At the DFT-PBEsol level, tetragonal NaTlZn₂H₆ (P4/mmm, tetragonal) (at 5 GPa) shows a volume per atom of 9.7 A^3/atom. According to DFT (LDA), cubic Mn₃RhN (Pm3̄m, cubic) (at 3 GPa) has a length of lattice vector a of 3.668 Å, a density ρ of 9.483 g/cm³, a ⟨dNN⟩ of 1.986 Å, a shortest Mn nearest-neighbour distance of 1.834 Å, a longest Mn–neighbour distance in the first coordination sphere of 1.834 Å and a ΔV/V0 of -0.859 %.